DFT results

- lithium hexahydridoplatinate(IV) in Fm-3m, no. 225: r²SCAN highest LO frequency of the IR-active modes 1950 1/cm
- farringtonite-type MgCo2(PO4)2: r2SCAN+U and HSE06 highest LO frequency of the IR-active modes 1179 1/cm
- Ba2Zr3S8 in C2/m: r2SCAN and r2SCAN+rVV10 highest LO frequency of the IR-active modes 374 1/cm
- FeV(PO4)2F2 in P-1, no. 2: r2SCAN+U and HSE06 highest LO frequency of the IR-active modes 1251 1/cm
- Sr6ZrO8 in Fm-3m, no. 225: r²SCAN highest LO frequency of the IR-active modes 527 1/cm
- NiFeGaO4 in P4_122, no. 91: r2SCAN+U and HSE06 highest LO frequency of the IR-active modes 716 1/cm
- PaCl5 in C2/c: r2SCAN and r2SCAN+rVV10 highest LO frequency of the IR-active modes 383 1/cm
- Cd2OS in I-42d, no. 122: r²SCAN highest LO frequency of the IR-active modes 447 1/cm
- AgCoRhF6 in P312, no. 149: r2SCAN+U and HSE06 highest LO frequency of the IR-active modes 557 1/cm
- MgFe(SeO4)2 in I-4m2, no. 119: r2SCAN+U and HSE06 highest LO frequency of the IR-active modes 965 1/cm
- SrMg2ZnF8 in Cmmm, no. 65: r²SCAN highest LO frequency of the IR-active modes 598 1/cm
- half-Heusler NbCoSn: r²SCAN highest LO frequency of the IR-active modes 316 1/cm
- MnV2TeO7 in P-1, no. 2: r2SCAN+U and HSE06 highest LO frequency of the IR-active modes 941 1/cm
- Bi3TaO7 in P-1, no. 2: r²SCAN highest LO frequency of the IR-active modes 704 1/cm
- K4BeAs2 in R-3m, no. 166: r2SCAN and r2SCAN+rVV10 highest LO frequency of the IR-active modes 810 1/cm
- KAsSe2 in Cc, no. 9: r2SCAN and r2SCAN+rVV10 highest LO frequency of the IR-active modes 296 1/cm